Computed values

1. intermetallic MgRuGa [Pmmm, No. 47], +1.6% biaxial strain in the (100) plane: SG4 (remark: without LO-TO splitting) highest zone-center phonon 310 cm-1
2. CaZn3S4 [Amm2]: SevenNet-0 (machine-learned potential) (remark: without LO-TO splitting) highest zone-center phonon 318 cm-1
3. Ti3Se2 [I4/mmm]: BEEF-vdW (remark: without LO-TO splitting) highest zone-center phonon 314 cm-1
4. intermetallic Co4PtAl5 [P4/mmm, No. 123], +1.12% shear strain between [110] and [001]: GGA-PBEsol (remark: without LO-TO splitting) highest zone-center phonon 411 cm-1
5. intermetallic TiVW [I4mm, No. 107]: HSE (remark: without LO-TO splitting) highest zone-center phonon 305 cm-1
6. tellurium(VI) oxide [R-3c, No. 167], -4.5% biaxial strain in the (11-20) plane: r²SCAN (remark: without LO-TO splitting) highest zone-center phonon 901 cm-1
7. InGaPAs [R3m, No. 160], -1.5% biaxial strain in the (0001) plane: HSE (remark: without LO-TO splitting) highest zone-center phonon 367 cm-1
8. CaY2S3O [Cm, No. 8]: r²SCAN (remark: without LO-TO splitting) highest zone-center phonon 408 cm-1